First-principles data

- BaMg₇Ag₅ (space group #44): r²SCAN calculated VBM–CBM gap 0.00 eV